Simulation summary

When ZnMe2 adsorbed on bare amorphous InGaZnO4 (coverage 0.86 per nm², intact) is calculated with r2SCAN+rVV10 (remark: one small patch, and a learned potential made the glass; at best metastable, as a reacted form is lower in r2SCAN+rVV10), the minimum Zn–Zn bond length, adsorbate to surface is 2.66 Å, the shortest adsorbate–surface C–Zn distance is 2.13 Å, the shortest adsorbate–surface Zn–O distance is 2.08 Å and the largest-magnitude change in Zn-C bond length on adsorption (signed) is 0.181 Å.

When atomic Zn adsorbed on Ir(111) precovered with 15.5 Zn per nm² (1.03 nm² cell) is calculated with rev-vdW-DF2, the shortest bond between an Zn atom of the adsorbate and an Zn atom of the surface is 2.59 Å.